adsorbed Cl atom on Mo(110) by detailed balance with unit sticking on optB88-vdW//rev-vdW-DF2 (remark: the same calculation in rev-vdW-DF2 missed its lab check on binding energies) => base-10 logarithm of the desorption rate constant in s⁻¹ at 200 °C -31.5, base-10 logarithm of the desorption rate constant in s⁻¹ at 300 °C -23.5, base-10 logarithm of the desorption rate constant in s⁻¹ at 400 °C -17.9